First-principles data

We ran MS-B86bl on InNi8 (space group I4/mmm, tetragonal) (AFM, alternating (001) planes) and found that its net spin moment is 0.00 μ_B/atom.
When Ta7Co6 (space group R-3m) (-0.5% biaxial strain in the (0001) plane) is calculated with DFT (r2SCAN), the near-Fermi-level density of states (DOS, window half-width ≈ 0.4 eV) is 0.977 states/eV per atom, the energy relative to the unstrained structure is 1.069 meV/atom and the average in-plane stress (tensile positive) is -2.346 GPa.
We ran DFT (r2SCAN) on Ga2Cu3Ti5 (space group P3m1, trigonal) and found that its volume per atom is 15.3 Å^3/atom.
When Mo8Nb2Ta (space group C2/m, monoclinic) (under biaxial strain of -1% in the (001) plane) is calculated with DFT (r2SCAN), the longest Nb–X distance (X = first-shell neighbor) is 3.183 Å and the lattice strain perpendicular to the (001) planes is 1.161 %.